Calculated properties

Compound  Case  Method  Remark  Result
RuCl2(CO)3 adsorbed on Al-terminated RuAl(100) precovered with 14.9 Al per nm²  1.07 nm² cell  r2SCAN+rVV10//rev-vdW-DF2  the same calculation in rev-vdW-DF2 missed its lab check on clean surfaces; it may split as it lands; the layer is metastable  adsorption energy ΔE_ads (exothermic negative) -5.03 eV
Al(N(CH3)2)3 adsorbed on Al/Ni-terminated NiAl(110) precovered with 2.4 Me-amd per nm²  1.64 nm² cell, Me-amd: N,N'-dimethylacetamidinate  r2SCAN+rVV10//rev-vdW-DF2  the same calculation in rev-vdW-DF2 missed its lab check on clean surfaces  adsorption energy ΔE_ads (exothermic negative) -1.86 eV; change in adsorbate binding energy from the clean surface (positive = weakened, negative = strengthened) 0.90 eV
c-CH2CH2CH2CH2CH2CH2CH2CH2/Ir(100)  -  r2SCAN+rVV10//rev-vdW-DF2  the same calculation in rev-vdW-DF2 missed its lab check  adsorption energy ΔE_ads (exothermic negative) -1.10 eV; formation energy (reference species: CH4(g), H2(g)) 5.09 eV
CoCp2 adsorbed on bare InP(110)  coverage 0.68 per nm², intact  ωB97M-V//r2SCAN+rVV10  the same calculation in r2SCAN+rVV10 missed its lab check  adsorbate binding energy Eb (more negative = stronger binding) -0.98 eV